compound & space group & theory & mean Bader basin volume (La) [Å³] & mean Bader basin volume (Au) [Å³] & mean Bader basin volume (Si) [Å³] \\
\hline
La$_{2}$Au$_{5}$Si$_{3}$ & Ibam, orthorhombic & DFT (r2SCAN) & 21.6 & 23.1 & 14.9 \\